## HfZrCN (space group P-3m1), SL with (m, n) = (4, 4)
PET-OMat-S (machine-learned potential) results
bulk modulus: 222 GPa

## VPdAu (space group Pmmm), SL with (m, n) = (1, 1)
SevenNet-l3i5 (machine-learned potential) results
bulk modulus: 171 GPa

## CaAuZn (space group Pnma)
SevenNet-l3i5 (machine-learned potential) results
bulk modulus: 55 GPa

## MgAl2Se2S2 (space group P-4), 2 + 2 superlattice
DFT (PBEsol) results
bulk modulus: 38 GPa

## ZrTiMn2Co2 (space group Imm2), SL with (m, n) = (1, 1)
DFT (PBEsol) results
bulk modulus: 200 GPa

## Nb2Ta2AlGa (space group P-3m1), 2 + 2 superlattice
SevenNet-0 (machine-learned potential) results
bulk modulus: 167 GPa

## 2H-AlN
DFT (r2SCAN) results
bulk modulus: 210 GPa
measured: bulk modulus = 220 GPa (wurtzite)

## half-Heusler YbPdSb
SevenNet-l3i5 (machine-learned potential) results
bulk modulus: 64 GPa

## SnPbBiSbO4Cl2 (space group Amm2), SL with (m, n) = (1, 1)
MACE-MPA-0 (machine-learned potential) results
bulk modulus: 36 GPa

## NaCl-type SrO
MACE-MPA-0+D3(BJ) (machine-learned potential) results
bulk modulus: 92 GPa
measured: bulk modulus = 88 GPa (ultrasonics)

## CaAsH (space group R3m)
DFT (PBEsol) results
bulk modulus: 43 GPa

## Cu2Zn2Ge (space group P-3m1)
MACE-MPA-0 (machine-learned potential) results
bulk modulus: 87 GPa

## Sc6AsPS4 (space group Pmmm), 1 + 1 superlattice
PET-OMat-S (machine-learned potential) results
bulk modulus: 94 GPa

## TiRh4Zn2Al (space group P4/mmm)
PET-MAD-S 1.6 (machine-learned potential) results
bulk modulus: 177 GPa

## CoNiPdInSb (space group Pmc21), SL with (m, n) = (2, 2)
PET-OMat-S (machine-learned potential) results
bulk modulus: 124 GPa

## TaNbMn2Ni4 (space group P4/nmm), SL with (m, n) = (2, 2)
PET-OMat-S (machine-learned potential) results
bulk modulus: 121 GPa